| Compound | Space group | Case | Theory | Remark | Result |
|---|---|---|---|---|---|
| the gas-phase dissociative ionization e⁻ + WF3(OH) → WF2(OH) + F⁺ + 2 e⁻ | - | - | ωB97M-V//ωB97X-D3(BJ) | not checked against measurements; a ground state's spin is unsure | thermochemical threshold energy at 0 K 23.00 eV |
| α-In2Se3-type monolayer of In2Se3 at the transition state of uniform reversal with its dipole opposite to the polar form's | - | the polar form is taken with its fourfold metal below and sixfold above, in an applied vertical field D/ε0, positive upward, atoms held fixed | r2SCAN+rVV10 | not checked against measurements | energy relative to its polar form at 2 V/nm 0.02 meV per 5-atom cell |
| He–V pair (neutral atoms, isolated) | - | lowest-energy electronic solution found | scalar-relativistic r2SCAN | - | highest occupied orbital energy (2 Å apart) -2.80 eV; highest occupied orbital energy (2.2 Å apart) -2.80 eV; highest occupied orbital energy (2.4 Å apart) -2.80 eV |
| NH$_{2}$* → NH* + H* on N-precovered, Si-terminated tetragonal MoSi$_{2}$(112) (9.7 N/nm²) | - | supercell area of 1.24 nm² | optB88-vdW//rev-vdW-DF2 | the same calculation in rev-vdW-DF2 missed its lab check on clean surfaces' barriers; the surface itself rearranges; the layer has a lower arrangement that the search missed; the barrier may be too high, as the path starts above the reactants' lowest state; may include a further rebuilding of the surface; the barrier may be too low, as DFT didn't follow the whole path | activation barrier from the adsorbed reactant 2.01 eV |
| dissociation of adsorbed CH$_{2}$C(O)CHCCH to adsorbed CH$_{2}$C(O)CHCC and H on Sc/Si-terminated ScSi(010) (unit cell with c < a < b) | - | - | rev-vdW-DF2 | this method missed its lab check | activation barrier from the adsorbed reactant 1.10 eV |
| the gas-phase dissociative ionization e⁻ + Se(NH2)2 → Se(NH2)⁺ + NH2 + 2 e⁻ | - | - | PBE0-D3(BJ)//ωB97X-D3(BJ) | not checked against measurements | thermochemical threshold energy at 0 K 10.85 eV |
| wolfram (W) | Im$\bar{3}$m | freestanding 0.46 nm (111) film, thickness 5 ML, temperature 300 K, current direction [10$\bar{1}$] | PBEsol on rescaled r2SCAN geometries | not checked against measurements; very sensitive to the Fermi level | ballistic conductance per width 1.75 G₀/nm; ballistic conductance per cross-sectional area 0.297 ×10¹⁵ S/m²; ratio to the bulk's ballistic conductance per area 0.327; ratio to the bulk's conductivity (at the same constant relaxation time) 0.114 |
| an isolated pair of neutral As and Sn atoms | - | lowest electronic state found, head-on collision, by centre-of-mass energy | scalar-relativistic CCSD(T) | not checked against measurements | distance of closest approach (at 1 eV) 1.880 Å; distance of closest approach (at 3 eV) 1.797 Å; distance of closest approach (at 10 eV) 1.625 Å; distance of closest approach (at 30 eV) 1.403 Å; distance of closest approach (at 100 eV) 1.131 Å; distance of closest approach (at 300 eV) 0.900 Å |
| gaseous Mo(NtBu)Cl⁻ | - | triplet, anion of: (tert-butylimido)chloromolybdenum | ωB97M-V//ωB97X-D3(BJ) | the singlet is spin-contaminated, so the true gap is probably about twice this | electronic energy of the singlet relative to the triplet 0.43 eV |
| isolated neutral Sn–Sn atom pair | - | lowest-energy electronic solution found, classical scattering integral over the repulsive part of the pair potential, energy as E$_{CM}$ | scalar-relativistic MP2 | not checked against measurements | momentum-transfer cross section (at 100 eV) 5.41 Å²; momentum-transfer cross section (at 300 eV) 3.59 Å² |
| low-density non-crystalline InGaZnO$_{4}$ (mass density 5.53 g/cm³) | - | In atom (with a share of the trapped electrons; neighbours O at 2.14, 2.21, 2.24 and 2.36 Å; nearest metal Ga at 2.80 Å; 1.82 Å from the defect) at an O vacancy (charge 0; the missing O was bonded to 1 In, 1 Ga and 1 Zn; nearest metals Ga at 1.6 Å, In at 1.8 Å, Zn at 1.9 Å, Zn at 3.1 Å and Zn at 3.1 Å) | HSE06 on r2SCAN geometries | such values missed their lab check, which had only other elements; a learned potential made the glass; includes a lasting rearrangement of the glass | quadrupole coupling C_Q of ¹¹⁵In -213 MHz; field-gradient asymmetry η 0.36 |
| amorphous In-Ga-Zn-O (In:Ga:Zn = 3:1:2) | - | O atom (bonded to 1 In and 2 Ga; 2.07 Å from the defect) at interstitial H (charge +1; as a hydroxyl; nearest metals In at 2.6 Å, In at 2.7 Å, Ga at 2.9 Å, In at 3.0 Å and Ga at 3.1 Å) | r2SCAN | not checked against measurements; a learned potential made the glass; without the cell's charged background, about 0.2 eV higher per unit of positive charge; with the core hole its sign may differ | initial-state O 1s binding-energy shift (relative to its element's mean in the defect-free film) 0.85 eV; initial-state O 1s binding-energy shift (relative to the same atom without the defect) 0.30 eV |